Simulation summary

clean Cu(111) single-crystal surface, ordered monolayer of the sulfonic acid C6H6O3S (R-SO3H → RSO3* + ½ H2, R = phenyl), surface density 4.55 molecules per nm², 2 in each cell by rev-vdW-DF2 (remark: this kind of calculation missed its lab check) → monolayer height, measured from the uncoated surface's highest atom to the molecules' highest atom with H omitted 7.1 Å